Simulation summary

Calculations on Sc5SiSe4 in I4/m with PBEsol yield a G of 51 GPa and a Young's modulus of 128 GPa.